[rev-vdW-DF2] SiH3CH3 adsorbed on (111)-oriented, Ni/Si-terminated NiSi after prior adsorption of 5.2 CH3 per nm², surface cell area 1.16 nm²: q_ads (Bader) = -0.01 e, work function change upon adsorption, ΔΦ = -0.06 eV, top harmonic vibrational frequency of the adsorbed species = 3028 cm-1
[one-shot HSE06 on r2SCAN+rVV10 orbitals and geometries] unsupported 6-cation-layer Hf0.5Zr0.5O2 (110) slab cleaved from the tetragonal P42/nmc phase, indices based on a 3.6 × 3.6 × 5.2 Å unit cell, layered Hf/Zr ordering, 2 adsorbed NH3 per face, 26 Å² surface cell (remark: not checked against measurements; the bare film is only metastable; it may have no barrier to the lower form; only metastable): ΔE per adsorbed NH3 with respect to the clean film (negative when adsorption is favored) = -0.633 eV
[DFT-r2SCAN] amorphous In-Ga-Zn-O (In:Ga:Zn = 2:1:3), Ga atom (bonded to 4 O; 2.33 Å from the defect) at an O vacancy holding two H (charge +2; as one H on metal and a hydroxyl; the missing O was bonded to 1 Ga and 3 Zn; nearest metals Zn at 1.9 Å, Zn at 2.0 Å, Zn at 2.3 Å, Ga at 3.1 Å and Zn at 3.4 Å) (remark: not checked against measurements; a learned potential made the glass; without the cell's charged background, about 0.2 eV higher per unit of positive charge; with the core hole its sign may differ): initial-state Ga 1s core-level binding energy shift relative to the Ga average in the defect-free film = 0.06 eV, initial-state Ga 1s core-level binding energy shift relative to the same atom in the defect-free structure = 0.26 eV
[HSE06 ΔSCF on r2SCAN+rVV10 geometries] hydroxylated monoclinic ZrO2(-111) surface (4.5 bridging OH/nm²), surface Zr atom (bonded to 6 O, and to N of the adsorbate; 1.5 Å below the adsorbate-free surface's top heavy atom) beside intact adsorbed NEt3, adsorbed at an areal density of 0.75/nm² (remark: its lab check passed, but had no case like this; its calibration, in a metal, may not carry over; less sure for a transition metal in a compound): Zr 3d5/2 binding energy (referenced to the vacuum level of the adsorbate-free surface, calibrated to one measured line) = 185.97 eV